An O atom (bonded to 2 In and 1 Ga at 1.84 to 2.38 Å) in InGaZnO4 in a low-density amorphous state at 5.24 g/cm³ (quenched, defect-free, sample ID 8) was studied in r²SCAN with semicore states (remark: such values missed their lab check; a learned potential made the glass), where its ¹⁷O QCC (C_Q) equals 5.10 MHz.
Within r²SCAN+rVV10//rev-vdW-DF2, the reaction SiF2CH3* → CH3* + SiF2* on Si-terminated MnP-type RhSi(011) (axes b < a < c) (remark: not checked against measurements) is found to have a ΔrE for separately adsorbed species of -0.45 eV.
Within r²SCAN+rVV10, a vacancy of As beside a vacancy of As in free-standing monolayer arsenene (buckled honeycomb) (remark: the carrier is lower when delocalised; a lower state was found; such values missed their lab check) is found to have a transition level ε(+1/0) measured from the VBM of -0.92 eV, a donor ionization energy (+1/0) of 2.84 eV and a (+1/0) charge transition level relative to the vacuum level of -6.59 eV.
Within r²SCAN, interstitial H next to interstitial N in wurtzite AlN in P63mc (charge -2, Cs symmetry, atom: the defect's H, with 3 Al as neighbours) is found to have an on-site IFC along the stiffest principal axis (rest of the lattice fixed) of 11.9 eV/Å², a middle eigenvalue of the on-site force-constant matrix with all other atoms held fixed of 6.76 eV/Å², a smallest eigenvalue of the on-site force-constant matrix with all other atoms held fixed of 5.08 eV/Å² and a decrease in harmonic zero-point energy on replacing hydrogen with deuterium of 78 meV.
Within ωB97M-V/SMD//B3LYP-D4 with 12 explicit outer waters, the aqueous equilibrium [SiF3(OH)2]⁻ + H2O ⇌ [SiF3(OH)3]²⁻ + H⁺ (remark: this method missed its lab check; the method's mean absolute error on like measurements is 1.6 log units) is found to have an acid ionization constant (pK_a) at 25 °C of 11.7 and a standard Gibbs free energy of reaction at 25 °C of 67.0 kJ/mol.
Within PBEsol on r²SCAN geometries, the coherent twin interface on the (111) plane in InAs in F-43m (rotation twin, 3% tensile strain normal to the plane, including the work done against that constant stress) is found to have a −eΔφ across the fault, going toward the cation face (φ = electrostatic potential) of 0.005 eV.
NO adsorbed on Cu(111) (slab cell with a surface area of 0.9 nm²) was studied in RPBE//rev-vdW-DF2, where its E_ads per adsorbate at 1.1 nm⁻² (average, negative = bound) equals -0.66 eV, its E_ads per adsorbate at 4.4 nm⁻² (average, negative = bound) equals -0.59 eV, its E_ads per adsorbate at 6.7 nm⁻² (average, negative = bound) equals -0.55 eV, its E_ads per adsorbate at 8.9 nm⁻² (average, negative = bound) equals -0.58 eV, its E_ads per adsorbate at 11.1 nm⁻² (average, negative = bound) equals -0.48 eV and its E_ads per adsorbate at 13.3 nm⁻² (average, negative = bound) equals -0.41 eV.
Within scalar-relativistic PBE0, the nitrogen–strontium neutral-atom pair in isolation (lowest-lying state found, measured from the free-atom dissociation limit) (remark: not checked against measurements) is found to have a pair potential V(r) at r = 0.45 Å of 780.1 eV, a pair potential V(r) at r = 0.5 Å of 580.2 eV, a pair potential V(r) at r = 0.6 Å of 339.6 eV, a pair potential V(r) at r = 0.7 Å of 203.7 eV, a pair potential V(r) at r = 0.8 Å of 120.8 eV and a pair potential V(r) at r = 0.9 Å of 71.02 eV.
Within ωB97M-V//ωB97X-D3(BJ), H loss from AlH2F⁺ to give AlHF⁺ in the gas phase (remark: not checked against measurements) is found to have a ΔE of dissociation at 0 K of 0.23 eV.
the germanium–antimony neutral-atom pair in isolation (lowest-energy spin-unrestricted solution found) was studied in scalar-relativistic r²SCAN, where its spin-squared expectation value ⟨S²⟩ at 2.2 Å equals 0.76.
the sodium–lutetium neutral-atom pair in isolation (lab energies for Na on stationary Lu, classical scattering off the repulsive wall of the lowest electronic state found) was studied in scalar-relativistic r²SCAN (remark: not checked against measurements), where its nuclear stopping cross section per target atom at a projectile energy of 113 eV equals 82.6 eV Å², its nuclear stopping cross section per target atom at a projectile energy of 339 eV equals 143 eV Å², its nuclear stopping cross section per target atom at a projectile energy of 1131 eV equals 246 eV Å² and its nuclear stopping cross section per target atom at a projectile energy of 3394 eV equals 370 eV Å².
the second transition state in the aqueous cleavage of the Si-O bond of Si(OSiH3)2F-OSiH3 (a cluster model of SiO2) by HO2⁻ (keeping its O-O bond) (3 further explicit waters, etchant at 1 mol/L, associative path; at this point: Si-O breaks and H transfer) was studied in B3LYP-D4/C-PCM, where its Si(central)–O(leaving) bond length equals 2.549 angstrom and its magnitude of the imaginary frequency ν‡ equals 84 1/cm.
Within r²SCAN, Au substituting for Ta in amorphous Ta75Si25 (mean of the per-site values) (remark: a learned potential made the glass) is found to have a Bader partial charge of gold of -1.46 e, an Au Bader volume of 21.1 Å3, an Au magmom of 0.0 Bohr magnetons and a distance between Au and the closest atom of 2.45 angstrom.
the reactant complex of the gas-phase ligand exchange NbBr5 + AlH(CH3)2 → NbHBr4 + Al(CH3)2Br (singlet) was studied in PBE0-D3(BJ)//ωB97X-D3(BJ) (remark: not checked against measurements), where its 298 K enthalpy referenced to the isolated reactants equals -36.0 kJ/mol.
The reaction C5H9O2* + H2O → tBuCOOH + OH* at a full inhibitor layer of pivalic acid (bound by tBuCOOH + NH2* → C5H9O2* + NH3; 3.4 per nm²) on amorphous Si3N4 with 4.3 NH2 and 4.3 NH per nm² (1.16 nm² cell) was studied in rev-vdW-DF2//r²SCAN+rVV10 (remark: r2SCAN+rVV10 missed its lab check on layers' densities and losses; its edge-sharing tetrahedra may be unusually reactive; one patch of a glass that a learned potential made; the slab has a lower form), where its ΔE_rxn (separated reactants → adsorbed products) equals -0.88 eV, its ΔEr for non-interacting reactants going to non-interacting products equals 0.00 eV and its reaction energy for desorption of the gaseous product equals 0.88 eV.
Within HSE, Si incorporated on the B sublattice next to the B vacancy in BN in F-43m (in the lowest-lying minimum on its diffusion path) (remark: not checked against measurements) is found to have a relaxation volume ΔV_rel of the -2 charge state, Fermi energy at the valence band edge of 9.1 Å3 and a defect relaxation volume in charge state -2 at EF = E_CBM of 8.0 Å3.